We ran r²SCAN on r²SCAN+rVV10 geometries on the reaction Hf-O + NH3 → Hf-NH2 + H-O of one molecule with one Hf-O bond in non-crystalline HfSiO4 (at one representative 2.11 Å Hf–O bond, attacked Hf coordinated by 6 O, leaving O by 1 Si and 2 Hf at 92° and 135° to that bond) (remark: barely checked against measurements; a learned potential made the glass; other bonds change too; probably about 0.2 eV too low, to judge by coupled cluster on molecules; the search is unsure in glasses with a metal; the attacked bond doesn't fully break) and found that its transition state energy ETS (referenced to the free gas and pristine glass) is 1.83 eV and its ΔE‡ relative to the molecule's lowest minimum beside the bond is 1.93 eV.
We ran LAK ΔSCF on r²SCAN geometries on an In atom (with a share of the trapped electrons; neighbours O at 2.10, 2.20, 2.36 and 2.37 Å; nearest metal Ga at 2.64 Å; 2.53 Å from the defect) at interstitial H (charge -1; as a hydroxyl; nearest metals Zn at 2.4 Å, Zn at 2.4 Å, In at 2.5 Å, Ga at 2.6 Å and In at 2.6 Å) in amorphous InGaZnO4 quenched at 270 K/ps (remark: not checked against measurements; a learned potential made the glass; metals trap two of the electrons, and in HSE06 such forms are almost never as stable as charge +1; without the cell's charged background, about 0.2 eV higher per unit of positive charge) and found that its ΔEB(In 3d) with respect to the pristine-film In average is -0.20 eV.
We ran ωB97X-D3(BJ) on the abstraction WBr5(g) + H(g) → WBr4(g) + HBr(g) and found that its reaction entropy ΔSr (298 K, 1 bar) is 35.3 J/(mol K) and its zero-point energy correction to the reaction enthalpy is 12.9 kJ/mol.
We ran PBEsol + Boltzmann transport with electron-phonon scattering on half-Heusler MgCuBi (F-43m) (remark: the same calculation in r2SCAN missed its lab check on Hall coefficients for a constant mean free path) and found that its 295 K ordinary Hall coeff. (low field, − for electrons, + for holes) is 0.892 ×10⁻¹⁰ m³/C and its μ_Hall (T = 295 K, e-ph scattering only) is 6.2 cm²/(V s).
When (cyclopentadienyl)tris(dimethylamido)hafnium adsorbed on a full inhibitor layer of hexafluoroacetylacetone (enol) (bound by Hhfac → C5HO2F6* + ½ H2; 2.0 per nm²), less one molecule per cell, on bare tungsten(110) (1.48 nm² supercell) is calculated with optB88-vdW//r²SCAN+rVV10 (remark: not checked against measurements), the energy of molecular adsorption, with negative values meaning bound is -2.39 eV.
We ran RPBE//r²SCAN+rVV10 on phenol adsorbed on bare copper(111) (0.88 nm² supercell) (remark: not checked against measurements) and found that its energy of molecular adsorption, with negative values meaning bound is 0.65 eV.
When an unsupported w-GaN(0001) film (P6_3mc, 7 cation layers) (no adsorbates) is calculated with r²SCAN+rVV10 (remark: this method missed its lab check), the (d_1,2 − d_bulk)/d_bulk for cation planes numbered from the +P face is 1.4 %, the (d_2,3 − d_bulk)/d_bulk for cation planes numbered from the +P face is -0.4 %, the (d_3,4 − d_bulk)/d_bulk for cation planes numbered from the +P face is -0.7 %, the (d_4,5 − d_bulk)/d_bulk for cation planes numbered from the +P face is -0.7 %, the (d_5,6 − d_bulk)/d_bulk for cation planes numbered from the +P face is -0.4 % and the (d_6,7 − d_bulk)/d_bulk for cation planes numbered from the +P face is 0.5 %.
We ran LAK on r²SCAN geometries on a Zn atom (neighbours O at 1.86, 1.94 and 1.98 Å; nearest metal Zn at 2.62 Å; 2.21 Å from the defect) at an O vacancy holding one H (charge 0; as H on metal; the missing O was bonded to 1 In and 2 Zn; nearest metals In at 1.7 Å, Zn at 2.2 Å, Zn at 2.5 Å, Zn at 2.6 Å and Zn at 3.1 Å) in amorphous In-Zn mixed oxide with a molar In-to-Zn ratio of 1:5 (remark: a learned potential made the glass; this form is never the stable one in HSE06) and found that its atomic s spin population ρs in the PAW sphere is 0.001 electrons, its p-electron spin moment of the atom within its PAW sphere is 0.020 electrons and its local d spin magnetization in the PAW sphere is 0.019 electrons.
When H interstitial near the amorphous SiO2/amorphous InGaZnO4 interface (site in a-InGaZnO4 at 1.9 Å from interface no. 2, bound to 1 O in the +1 state and to 1 Zn in the -1 state) is calculated with HSE06 (remark: one site in one model; a metastable level; the glass itself may hold the carrier; the H stays a proton, with its electrons on the stack's own atoms; this method missed its lab check; includes rebonding), the vertical transition level relative to the a-InGaZnO4 valence band maximum, q = -1 → 0 is 0.35 eV, the energy gained by relaxing the defect in charge state 0 from the geometry of charge state -1 is 2.27 eV and the configuration-coordinate difference ΔQ between the 0 and -1 charge states is 10.5 amu^½ Å.
We ran r²SCAN+rVV10 on a C atom (bonded to 2 F and C, and to Si of the surface) of intact adsorbed hexafluorobutadiene on pristine C54 TiSi2(001) (coverage 0.64 × 10¹⁴ cm⁻²) (remark: the thin slab distorts; the surface is metastable, as it has a lower form; at best metastable, as a reacted form is lower) and found that its shortest C–F bond length is 1.35 angstrom, its maximum C–F bond length is 1.49 angstrom, its bond length d(C-C) is 1.52 angstrom, its adsorbate–substrate bond distance d(C–Si) is 1.99 angstrom and its Δz above the uppermost heavy atom of the adsorbate-free surface is 1.9 angstrom.
When the Au interstitial in TaSi2 (P6222) is calculated with RPBE on r²SCAN geometries (remark: not checked against measurements), the solution energy of Au relative to bulk Au is 4.55 eV.
When the polar Pca2₁ phase of HfO2 with 6.25 cat.% Y and F on 3.12% of anion sites (zero stress, single Hf30Y2O62F2 SQS, homogeneous polarization switching via Pbcm, O ions crossing the cation planes) is calculated with r²SCAN+rVV10 (remark: not checked against measurements), the ferroelectric switching barrier is 159.9 meV per formula unit, the reaction energy of polarization switching, E_final − E_initial, without dopant rearrangement is -0.1 meV per formula unit and the c-axis spontaneous polarization, half the polarization change on switching is 66.0 μC cm⁻².